Simulation summary

## Sr2Cu2TeO6Br2 (space group P21/c)
r²SCAN results
net spin moment: 0.0 Bohr magnetons per atom

## CsMnTiOF5 (space group Imma, orthorhombic)
r²SCAN+U results
net spin moment: 0.0 Bohr magnetons per atom

## ordered Hf0.0625Zr0.875Ti0.0625 (space group Amm2, orthorhombic)
r²SCAN results
net spin moment: 0.1 Bohr magnetons per atom

## VPd9Cu2 (space group P4/mmm, tetragonal)
r²SCAN results
net spin moment: 0.0 Bohr magnetons per atom

## CoInTiS3 (space group P2_1/m, monoclinic)
r²SCAN results
net spin moment: 0.0 Bohr magnetons per atom

## Co(HSeO3)2·2H2O (space group P21/c)
r²SCAN+U+rVV10 results
net spin moment: 0.2 Bohr magnetons per atom

## Sr3EuIrO6 (space group R-3c)
r²SCAN results
net spin moment: 0.0 Bohr magnetons per atom

## Rb2U3TaO12 (space group C2/m)
r²SCAN+U results
net spin moment: 0.0 Bohr magnetons per atom

## Fe2BiO (space group I4_1/amd, tetragonal)
r²SCAN results
net spin moment: 0.0 Bohr magnetons per atom

## Ba6CuAg3 (space group P2_1/m, monoclinic)
r²SCAN results
net spin moment: 0.1 Bohr magnetons per atom

## Y4FeGa (space group P-1)
r²SCAN results
net spin moment: 0.0 Bohr magnetons per atom

## Mn5CrO8 (space group C2/m)
r²SCAN+U results
net spin moment: 0.0 Bohr magnetons per atom

## Cs3Ca2PuCl9 (space group P-3m1, trigonal)
r²SCAN+U results
net spin moment: 0.4 Bohr magnetons per atom

## ordered Rb0.5K0.5FeCl4 (space group C2/m, monoclinic)
r²SCAN+U+rVV10 results
net spin moment: 0.0 Bohr magnetons per atom

## ScZrAu2Zn2 (space group P-3m1, trigonal)
r²SCAN results
net spin moment: 0.1 Bohr magnetons per atom

## V2Ni3Si (space group P6_3/mmc, hexagonal)
r²SCAN results
net spin moment: 0.6 Bohr magnetons per atom

## CuBeCr4S8 (space group F-43m, cubic)
r²SCAN results
net spin moment: 0.8 Bohr magnetons per atom

## AmBS3 (space group Pna21)
r²SCAN results
net spin moment: 1.2 Bohr magnetons per atom

## Zr4Co2Ga5 (space group P2/m, monoclinic)
r²SCAN results
net spin moment: 0.0 Bohr magnetons per atom

## Ag2FeNpO6 (space group C2/m, monoclinic)
r²SCAN+U results
net spin moment: 0.0 Bohr magnetons per atom

## Nb2CrPt9 (space group P4/mmm, tetragonal)
r²SCAN results
net spin moment: 0.4 Bohr magnetons per atom

## La3CuZn2 (space group Cmmm)
r²SCAN results
net spin moment: 0.0 Bohr magnetons per atom

## Ti6TaIn5 (space group Cmmm)
r²SCAN results
net spin moment: 0.0 Bohr magnetons per atom

## Cs2LiWF6 (space group Pmmn, orthorhombic)
r²SCAN+U results
net spin moment: 0.3 Bohr magnetons per atom